DFT results

trigonal S₆Se₄Sn₄Ta (space group P3m1), In_{Sn} (site 2 of 4), 1 out of 12 by rVV10 => substitutional energy 0.46 eV
hexagonal TiS (titanium monosulfide) (space group P-6m2), N_{S}, 1 out of 18 by r2SCAN => average DOS within approximately ±0.4 eV of the Fermi level 0.368 states/eV per atom
monoclinic Mo₃Ti₂ (space group C2/m), (100) facet, d_slab = 12.7 Å by PBEsol => WF 3.51 eV
MgIrP (space group Pnma), Zn substituting for Mg, 1 in 8 by PET-OMAD-S (machine-learned potential) => substitutional energy 1.06 eV
tetragonal AlScTiZr (space group P4/nmm), Zr_{Al}[0], 32-site supercell by r2SCAN+SOC => average DOS within approximately ±0.4 eV of the Fermi level 1.042 states/eV per atom
tetragonal Fe₃TaV₂ (space group P4/mmm), Vac_{Ta}[0], 24-atom cell, chemical potentials of the pure elements by PET-OMat-S (machine-learned potential) => E_form 2.92 eV
monoclinic AlGa₂O₆Sc (space group C2/c), F_{O} (next to 1 Al, 1 Ga and 2 Sc), 8.33% F doping by SCAN => theoretical widest band gap in the vicinity of the Fermi level 3.421 eV, theoretical HOMO-LUMO gap 0.000 eV
monoclinic PdTe₅ (space group P2/m), (100) facet, d_slab = 5.1 Å by PBEsol => electron affinity (EA) 4.79 eV
monoclinic As₂Ca (space group P2₁/m), (010) facet, d_slab = 7.5 Å by HSE06 (remark: doubtful) => WF 4.09 eV
cubic MgZn₂Zr (space group Fm-3m) by r2SCAN => volume per atom 17.5 A^3/atom
Ni3InBi (space group P-6m2), (11-20) surface, 6.4 Å film by r2SCAN => surface energy γ 0.93 J m-2
Sb4O7 (space group P-1) by r2SCAN => photon energy at which the absorption coefficient reaches 10 μm⁻¹ 3.512 eV, reflectivity R(λ = 589 nm) 16.17 %, real refractive index (589 nm) 2.345, optical constant k at λ = 589 nm 0.000, real refractive index (193 nm) 2.176, optical constant k at λ = 193 nm 1.254